HISS predicts that the (0001) surface of NiGeO3 (space group R-3) (4.5 Å film) has an ionization potential of 7.33 eV.
HISS predicts that the (11-20) surface of CaAg2S2 (space group P-3m1) (6.2 Å film) has an ionization potential of 5.59 eV.
DFT (r2SCAN) gives the (110) Cl₂FRb surface (space group P4/mmm, tetragonal) (film thickness 11.2 Å) an ionization potential of 6.44 eV.
DFT (r2SCAN) gives the (010) Al₃GaInSb₅ surface (space group Imm2, orthorhombic) (film thickness 4.4 Å) an ionization potential of 5.13 eV.